Calculated properties

Formula & Case & Method & Remark & Result \\
\hline
pristine (101) facet of anatase TiO2 & Cl atom (bonded to Mo, and to Ti of the surface) of intact adsorbed MoO2Cl2, coverage 0.86 per nm² & r2SCAN on r2SCAN+rVV10 geometries & partly dissociated, with a bond stretched by over 18% & initial-state Bader charge of Cl (no core hole) -0.60 e; Bader charge of Cl with the core hole (hole charge included) 0.05 e; number of electrons gained by the adsorbate on core-hole formation from Bader analysis, which overestimates the charge transfer 0.25 \\
Ru(0001) (clean surface) & Cl atom (bonded to 3 Ru of the surface; one of 3 alike) of the adsorbed product of the step TiCl2* → TiCl* + Cl* (earlier: TiCl4 dissociates at its bond to Cl, then the fragment gives Cl to the face), coverage 0.99 per nm² & r2SCAN on r2SCAN+rVV10 geometries & the product may have lower forms & initial-state Bader charge of Cl (no core hole) -0.46 e; Bader charge of Cl with the core hole (hole charge included) -0.02 e; number of electrons gained by the adsorbate on core-hole formation from Bader analysis, which overestimates the charge transfer 0.62; max–min spread in initial-state Cl 2p3/2 chemical shifts among like atoms 0.22 eV \\
fluorinated wurtzite ZnO(10-10), with 11.9 F per nm² & Cl atom (in Cl3Hf; bonded to Hf, and to Zn of the surface) of reacted HfCl4 (split into Cl3Hf (on F, O and Zn) and Cl (on Zn)), coverage 0.75 per nm² & r2SCAN on r2SCAN+rVV10 geometries & the surface is metastable, as it has a lower form; other products may be lower & initial-state Bader charge of Cl (no core hole) -0.60 e; Bader charge of Cl with the core hole (hole charge included) 0.07 e; number of electrons gained by the adsorbate on core-hole formation from Bader analysis, which overestimates the charge transfer 0.22 \\
O/TiN(111) (1 ML in bulk-continuation N sites, 1/3 of the O present as OH) & Cl atom (bonded to Hf; accepting an H bond from O; one of 4 alike) of intact adsorbed HfCl4, coverage 1.08 per nm² & r2SCAN on r2SCAN+rVV10 geometries & an idealized termination & initial-state Bader charge of Cl (no core hole) -0.63 e; Bader charge of Cl with the core hole (hole charge included) 0.04 e; number of electrons gained by the adsorbate on core-hole formation from Bader analysis, which overestimates the charge transfer 0.41; max–min spread in initial-state Cl 2p3/2 chemical shifts among like atoms 0.38 eV \\
Mo(110) (clean surface) & Cl atom (in BCl; bonded to B) of reacted BCl3 (split into BCl (on Mo) and 2 × Cl (on Mo)), coverage 0.89 per nm² & r2SCAN on r2SCAN+rVV10 geometries & other products may be lower & initial-state Bader charge of Cl (no core hole) -0.73 e; Bader charge of Cl with the core hole (hole charge included) -0.09 e; number of electrons gained by the adsorbate on core-hole formation from Bader analysis, which overestimates the charge transfer 0.82 \\
H/Si(100)-(2×1) (1 ML, one H per dimer atom) & Cl atom (bonded to Ta; Cl-Ta 2.32 Å; one of 4 alike) of intact adsorbed TaCl5, coverage 0.85 per nm² & r2SCAN on r2SCAN+rVV10 geometries & - & initial-state Bader charge of Cl (no core hole) -0.54 e; Bader charge of Cl with the core hole (hole charge included) 0.08 e; number of electrons gained by the adsorbate on core-hole formation from Bader analysis, which overestimates the charge transfer 0.15 \\
amorphous SiO2 bearing 4.1 OH groups per square nanometer & Cl atom (in AlCl2; bonded to Al) of the adsorbed product of the step O-H* + AlCl3 → O-AlCl2* + HCl, coverage 0.69 per nm² & r2SCAN on r2SCAN+rVV10 geometries & one small patch, and a learned potential made the glass; the surface is metastable, as it has a lower form; the product may have lower forms & initial-state Bader charge of Cl (no core hole) -0.80 e; Bader charge of Cl with the core hole (hole charge included) 0.05 e; number of electrons gained by the adsorbate on core-hole formation from Bader analysis, which overestimates the charge transfer 0.10 \\
amorphous Al2O3 bearing 7.2 OH groups per square nanometer & Cl atom (bonded to Hf; accepting 3 H bonds from O) of intact adsorbed HfCp2Cl2, coverage 0.90 per nm² & r2SCAN on r2SCAN+rVV10 geometries & one small patch, and a learned potential made the glass; the surface is metastable, as it has a lower form & initial-state Bader charge of Cl (no core hole) -0.71 e; Bader charge of Cl with the core hole (hole charge included) -0.01 e; number of electrons gained by the adsorbate on core-hole formation from Bader analysis, which overestimates the charge transfer 0.12 \\
Cu(111) (clean surface) & Cl atom (bonded to 3 Cu of the surface; one of 2 alike) of reacted SO2Cl2 (split into O2S (on Cu) and 2 × Cl (on Cu)), coverage 1.14 per nm² & r2SCAN on r2SCAN+rVV10 geometries & other products may be lower & initial-state Bader charge of Cl (no core hole) -0.54 e; Bader charge of Cl with the core hole (hole charge included) -0.02 e; number of electrons gained by the adsorbate on core-hole formation from Bader analysis, which overestimates the charge transfer 0.62 \\
bare RuAl(110) & Cl atom (in Cl2Si; bonded to Si) of reacted SiCl4 (split into Cl2Si (on Ru) and 2 × Cl (on Al and Ru)), coverage 1.00 per nm² & r2SCAN on r2SCAN+rVV10 geometries & other products may be lower & initial-state Bader charge of Cl (no core hole) -0.74 e; Bader charge of Cl with the core hole (hole charge included) -0.07 e; number of electrons gained by the adsorbate on core-hole formation from Bader analysis, which overestimates the charge transfer 0.84 \\
bare Co(0001) & Cl atom (bonded to 3 Co of the surface; one of 2 alike) of the adsorbed product of the step MoO2Cl* → MoO2* + Cl* (earlier: MoO2Cl2 dissociates at its bond to Cl), coverage 1.19 per nm² & r2SCAN on r2SCAN+rVV10 geometries & the product may have lower forms & initial-state Bader charge of Cl (no core hole) -0.53 e; Bader charge of Cl with the core hole (hole charge included) -0.03 e; number of electrons gained by the adsorbate on core-hole formation from Bader analysis, which overestimates the charge transfer 0.58; max–min spread in initial-state Cl 2p3/2 chemical shifts among like atoms 0.08 eV \\
AlN(0001) with three NH2 and one NH3 per four outermost Al atoms, one on each & Cl atom (bonded to Zr; accepting an H bond from N; one of 4 alike) of intact adsorbed ZrCl4, coverage 1.00 per nm² & r2SCAN on r2SCAN+rVV10 geometries & the slab has an unscreened polarization field & initial-state Bader charge of Cl (no core hole) -0.67 e; Bader charge of Cl with the core hole (hole charge included) 0.04 e; number of electrons gained by the adsorbate on core-hole formation from Bader analysis, which overestimates the charge transfer 0.19; max–min spread in initial-state Cl 2p3/2 chemical shifts among like atoms 0.34 eV \\